First-principles data

Formula  Space group  Method  Remark  Total magnetic moment per atom [μB/atom]
triclinic Li2SO4·H2O  #1  DFT-r2SCAN  -  0.0
rhombohedral AgSbSn3Te5  #160  r²SCAN+rVV10  -  0.0
LiGeI3  R-3  optB86b-vdW  -  0.0
orthorhombic AsK3O4  #62  DFT-r2SCAN  -  0.0
trigonal BrCl4Ge  #147  optB86b-vdW  -  0.0
monoclinic O4Rb2W  #12  DFT-r2SCAN  -  0.0
SiPBr  Pmn21  r²SCAN+D4  -  0.0
CsGaSBr2  Pca21  DFT-r2SCAN  -  0.0
K2BeSnSb2  R3m  DFT-r2SCAN  -  0.0
orthorhombic Cl5PbTl3  #19  r²SCAN+rVV10  -  0.0
orthorhombic CF2Li4N2  #53  DFT-HSE06  -  0.0
monoclinic Br2I7K3Sb2  #5  DFT-r2SCAN  -  0.0
tetragonal AlCaRhSi2  #129  DFT-PBE  -  0.0
NdNi4As3  P4/mmm  DFT-r2SCAN  4f moments left out  0.0
cubic NiPaTl  #216  DFT-r2SCAN  -  0.0
cubic ReTiV2  #225  DFT-r2SCAN  -  0.4